| formula | case | theory | remark | result |
|---|---|---|---|---|
| TiN(100) (clean surface) | reaction Ru(tmm)(CO)3 → Ru(tmm)(CO)2* + CO* (Ru(tmm)(CO)3 = tricarbonyl(trimethylenemethane)ruthenium) at a full inhibitor layer of hexanethiol (bound by HexSH → C6H13S* + ½ H2; 5.6 per nm²), less one molecule per cell,, supercell area of 1.78 nm² | r²SCAN+rVV10 | not checked against measurements | ΔE, separated reactants → adsorbed products 1.60 eV |
| pristine W(110) | reaction Hf(MeCp)2Me(OMe) → Hf(MeCp)2(OMe)* + Me* (Hf(MeCp)2Me(OMe) = methoxo(methyl)bis(methylcyclopentadienyl)hafnium) at a full inhibitor layer of acetylacetone (enol) (bound by Hacac → C5H7O2* + ½ H2; 2.7 per nm²), supercell area of 1.48 nm² | rev-vdW-DF2//r²SCAN+rVV10 | not checked against measurements; the inhibitors move aside, over an unknown barrier | ΔE, separated reactants → adsorbed products 1.02 eV |
| amorphous Ta2O5 with 4.7 OH per nm² | reaction [C2H5O]* + MoO2Cl2 → Cl* + [C2H5O]MoO2Cl at a full inhibitor layer of ethanol (bound by EtOH + OH* → C2H5O* + H2O; 4.7 per nm²), 1.27 nm² cell | r²SCAN+rVV10 | not checked against measurements; one patch of a glass that a learned potential made; the slab has a lower form | reaction energy from the separated reactants to the separated products 0.14 eV |
| the reaction CH3CH2C(O)CCCHCHCH* + O* → CH3CH2C(O)CCCHCHC* + OH* on Mo(321) | - | optB88-vdW//rev-vdW-DF2 | not checked against measurements | energy of reaction with all species adsorbed separately 0.22 eV |